| formula | space group | functional | C44 [GPa] | Hill-averaged Poisson ratio | vL (polycrystal) [km s⁻¹] | vt (polycrystal) [km s⁻¹] | Debye temperature ΘD from the average sound velocity [K] |
|---|---|---|---|---|---|---|---|
| hR24-WB3 | R-3m | PET-OMat-S (machine-learned potential) | 245.8 | 0.197 | 7.863 | 4.832 | 756.6 |